First-principles data

hexagonal La2O3, substitutional N impurity at the O site complexed with a substitutional Zr impurity at the La site, charge +1, spin 1/2, on the O site with 6 La at a mean 2.73 Å, about C1 symmetry, nucleus: La with 6 O at 2.35 to 2.72 Å and 1 N at 2.76 Å, 2.76 Å from the atom with the most spin / HSE06 hybrid DFT (remark: this charge is never the stable one; the isotropic part lacks core polarization) / ¹³⁹La A-tensor principal component (smallest in magnitude): -8.34 MHz / intermediate-magnitude principal value of the ¹³⁹La hyperfine tensor: -12.4 MHz / eigenvalue of the ¹³⁹La hyperfine interaction tensor with the largest absolute value: -14.7 MHz